1. aluminum- and germanium-doped Pca2_1 Hf0.5Zr0.5O2 with the two dopants on 6.25% and 3.12% of the cation sites respectively and 1.56% of the O sites vacant for charge compensation, fully relaxed (zero stress), one Zr15Hf14Al2GeO63 SQS realization, single ferroelectric domain, Voigt axes 1 ∥ long lattice vector and 3 ∥ P counted from fluorite: DFT (PBEsol) (remark: not checked against measurements) piezoelectric constant d33,f of a clamped film (along c) -4.45 pm/V
2. dissociation of BH2N(C(CH3)(NCH(CH3)2))(CH(CH3)2)* into iPr-amd* and BH2* on the Cu(111) surface, iPr-amd: N,N'-diisopropylacetamidinate: r2SCAN+rVV10//rev-vdW-DF2 (remark: the same calculation in rev-vdW-DF2 missed its lab check) activation barrier from the adsorbed reactant 1.15 eV, energy of the transition state relative to the gas-phase reactant -0.48 eV
3. wurtzite GaN (P63mc), Cl on N's site, in its lowest form at each charge: DD-r2SCAN (remark: not checked against measurements) relaxation volume (charge +2, Fermi level at the valence band top) 14.3 Å³, relaxation volume (charge +2, Fermi level at the conduction band bottom) 26.3 Å³, slope of the formation energy with tensile biaxial strain in the (001) plane (charge +2, Fermi level at the valence band top) -344 meV/%, slope of the formation energy with tensile strain under uniaxial stress along [100] (charge +2, Fermi level at the valence band top) -116 meV/%
4. gas-phase reaction TeHCl → TeCl + H: a collision-limit estimate on PBE0-D3(BJ) (remark: not checked against measurements; spin-orbit coupling is treated only roughly) log10 of an upper bound on the high-pressure rate constant in s⁻¹ (200 °C) -11.7, log10 of an upper bound on the high-pressure rate constant in s⁻¹ (300 °C) -6.9, log10 of an upper bound on the high-pressure rate constant in s⁻¹ (400 °C) -3.6
5. the second transition state in the aqueous cleavage of the Si-N bond of Si(NH2)2F-NHSiH3 (a cluster model of silicon nitride) by acetic acid, 3 further explicit waters, etchant at 1 mol/L, associative path; at this point: H transfer: B3LYP-D4/C-PCM Si-N distance (bond to the leaving group) 1.730 Å, magnitude of the imaginary frequency 731 cm-1
6. intermetallic Nb5Ga3 (I4/mcm), geometry optimized at the r²SCAN level: PBEsol + Boltzmann transport with a constant relaxation time (remark: the same calculation in r2SCAN missed its lab check on Hall coefficients for a constant mean free path; a component's sign depends on the scattering that is assumed; may not be converged; so anisotropic that a polycrystal's value can lie far from the mean) ordinary weak-field Hall coefficient at 295 K (negative if electron-like) (field along a) 3.13 ×10⁻¹⁰ m³/C, ordinary weak-field Hall coefficient at 295 K (negative if electron-like) (field along c) -1.17 ×10⁻¹⁰ m³/C, ordinary weak-field Hall coefficient at 295 K (negative if electron-like) (averaged over directions) 1.69 ×10⁻¹⁰ m³/C
7. nitrided SiO2 on (110) silicon, Si atom (bonded to 1 H at 1.49 Å and 3 Si at 2.34 to 2.37 Å; 0.7 Å into the Si from the interface) in a stack: PBEsol ΔSCF on HSE06 geometries (remark: atoms' shifts narrowly missed their lab check; one small model of the interface; the frozen core made Si's shifts 12% too large in test molecules) core-level Si 2p binding-energy shift (relative to the mean line inside the Si) -0.09 eV, initial-state part of the Si 2p shift (relative to the mean line inside the Si) -0.41 eV, final-state (screening) part of the Si 2p shift (relative to the mean line inside the Si) 0.32 eV
8. (0001) face of beta-Si3N4 carrying 6.0 NH2 sites and 6.0 NH sites per nm², band of the bend of NH bonded to two Si (mixed with the wag of NH2 bonded to Si; the lower in wavenumber of 2 such; 9 modes per cell), 1.5 nm² per periodic cell: DFT (PBEsol) (remark: such values missed their lab check in r2SCAN+rVV10) harmonic wavenumber (intensity-weighted mean) 828 cm-1
9. Ir (iridium) (Fm-3m), free-standing 0.96 nm thick (100) film, 5-atomic-layer-thick film: DFT (r2SCAN) relaxed interlayer spacing (layers 1 and 2 from the top) 1.810 Å, relaxed interlayer spacing (layers 2 and 3 from the top) 1.949 Å, relaxed interlayer spacing (layers 3 and 4 from the top) 1.949 Å
10. amorphous InGaZnO_x (In/Ga/Zn molar ratio 1/4/1), O vacancy holding one H (charge 0; as H on metal; the missing O was bonded to 2 Ga; nearest metals Ga at 1.8 Å, Ga at 2.5 Å, Zn at 2.7 Å, Ga at 2.8 Å and Zn at 3.0 Å): HSE06 on r2SCAN geometries (remark: not checked against measurements; a learned potential made the glass; this form is never the stable one in HSE06) standard deviation of the whole ESR pattern from In, Ga and H hyperfine splittings 115.2 mT, standard deviation of the whole ESR pattern from In, Ga and H hyperfine splittings (without the nucleus that adds most) 25.4 mT, participation ratio of the spin (as a share of a cell of about 170 atoms) 0.034
11. RhSi (rhodium silicide) (Pnma), Ni_Si: RPBE + defect scattering theory (remark: not checked against measurements; only the initial slope, as a whole at.% may add far less; it's magnetic in only some functionals) residual resistivity in the dilute limit (averaged over directions) 206 μΩ cm per at.%
12. pristine Co(0001), C atom (in C10H8Co; bonded to H, 2 C and Co; one of 8 alike) of reacted CoCp2 (split into C10H8Co (on Co) and 2 × H (on Co)), θ = 1.19 nm⁻²: RPBE ΔSCF on r2SCAN+rVV10 geometries (remark: its lab check passed, but had no case like this; other products may be lower) core-level C 1s binding energy (from the Fermi level, calibrated to one measured line) 284.58 eV
13. peroxide-type STH defect (q = +2) in a-InGaZnO (In/Ga/Zn = 2/3/1): HSE06 (relaxed in HSE06) (remark: a learned potential made the glass; not checked against measurements, and a related check on crystals missed) standard deviation over sites at the top of the valence band of the effective correlation energy U 0.48 eV
14. gas-phase reaction BH2(tBu) → BH3 + Me2C=CH2: r2SCAN-D4//PBE0-D3(BJ) (remark: not checked against measurements) reaction enthalpy at 298 K 117.1 kJ/mol
15. InGaZnO4 quenched into the amorphous state at 3 K ps⁻¹, Zn atom (bonded to 4 O; 3.38 Å from the defect) at interstitial H (charge -1; as H on metal; nearest metals Zn at 1.6 Å, Zn at 1.8 Å, Ga at 3.0 Å, Zn at 3.4 Å and Zn at 3.4 Å): HSE06 on r2SCAN geometries (remark: such values missed their lab check; a learned potential made the glass; usually not the lowest form at this charge; includes a lasting rearrangement of the glass) quadrupole coupling C_Q of ⁶⁷Zn 29.1 MHz
16. YAl3N4 (yttrium aluminum nitride) (Cm), W_i, ordered alloy: DFT (r2SCAN) (remark: this charge state isn't settled) distance from the W atom to its nearest neighbour, N (charge +4) 1.87 Å, distance from the W atom to its nearest neighbour, N (charge 0) 1.83 Å, distance from the W atom to its nearest neighbour, N (charge -1) 1.87 Å